Computed values

Within PET-OMAD-S (machine-learned potential), intermetallic WRh₈ (I4/mmm, tetragonal) is found to have a volume of 14 Å³ per atom.
Within PET-OMat-S (machine-learned potential), a neutral I interstitial in Cs2LiCrI6 (P-3m1) (30-atom cell, from the pure elements) is found to have a formation energy of 0.9 eV.
The (11-20) surface of LaSeF (P63/mmc) (8.4 Å film) was studied in DFT (PBEsol), where its surface energy equals 0.8 J/m².
Ge_Al in intermetallic Hf₆PtAl₂ (P6̄2m, hexagonal) (1 in every 6 substituted) was studied in DFT (r2SCAN), where its lattice constant a equals 7.886 Å, its lattice constant c equals 3.351 Å, its mean distance from the doped site to its 9 nearest neighbours equals 2.901 Å and its change in volume per atom equals -0.425 %.